Calculated properties

r2SCAN meta-GGA predicts that β-iron disilicide has a modulus of rigidity of 147 GPa and a modulus of elasticity of 354 GPa. Experimentally, it has a Young's modulus of 205 GPa.
r2SCAN meta-GGA predicts that LiSm3SnSe3S4 (space group P63) has a volume per atom of 23 Å³/atom.
r2SCAN meta-GGA gives the Sc5TiB8O2(101) surface (space group P2/m) a γ_surf of 2.2 J m-2.
r2SCAN meta-GGA gives K2Sn2O3 (space group I2_13) a computed lowest direct bandgap of 1.54 eV.
r2SCAN meta-GGA predicts that the Mg6Pd3Sn(11-20) surface (space group P-3m1) has an E_vac − EF of 4.0 eV.
strained cells' levels (r2SCAN, without spin-orbit coupling) predicts that YAgSe2 (space group P3m1) (temperature: 900, bands: hse06, carriers: holes, doping: 19) has a deformation potential constant for holes of 1.7 eV.
r2SCAN+rVV10 predicts that Li2GeSe3 (space group Cmc2_1) has a bulk modulus K of 33 GPa.
r2SCAN meta-GGA predicts that CsRbIr2Ta2O12 (space group Imm2) has a max. atomic moment of 1.01 μ_B, a volume magnetization μ0M of 0.00 T and an energy of the lowest non-ferromagnetic order relative to the ferromagnetic state of -14 meV per magnetic atom.
r2SCAN meta-GGA gives Li3Zn (space group Pm-3m) a formation enthalpy of -0.1 eV per atom.
G0W0@r2SCAN predicts that Ti4N3 (space group R-3m) has an excited-electron lifetime at 2 eV from one-shot GW of 4.2 fs, an electron inelastic mean free path λ at 2 eV in the G0W0 approximation of 0.9 nm, an electron inelastic mean free path λ at 5 eV in the G0W0 approximation of 0.3 nm, a G0W0 hole lifetime at 2 eV of 2.6 fs and a G0W0 hole inelastic mean free path at 2 eV of 0.7 nm.
optB86b-vdW predicts that TaOsSb (space group F-43m) has a volume per atom of 20 Å³/atom.
r2SCAN meta-GGA gives YWC2 (space group Pnma) a computed energy gap of 0.0 eV.
r2SCAN meta-GGA predicts that Mg2InN (space group P6_3/mmc) has a bulk modulus K of 66 GPa.
r2SCAN meta-GGA predicts that Ni2Be2P (space group P-3m1) has a density of 5.22 g/cc, an energy above the lowest-energy combination of other phases of 193 meV per atom, a cohesion energy of 4.32 eV per atom and a N(EF) of 0.26 per eV per atom.
HSE06 hybrid DFT predicts that AlSi2C4P (space group I-42m) has a computed lowest direct bandgap of 2.22 eV, a density of 3.25 g/cc and an energy above the lowest-energy combination of other phases of 129 meV per atom.
r2SCAN meta-GGA predicts that the RbKAs(10-11) surface (space group R-3m) has a γ_surf of 0.2 J m-2.